We ran optB88-vdW on Ag2LiAsTe2Se2 in C2 (remark: doubtful: it includes the strain energy of another functional's geometry) and found that its ΔH_mix relative to Ag2LiAsSe4 (I-4) and Ag2LiAsTe4 (I-4) is 7.345 meV atom⁻¹.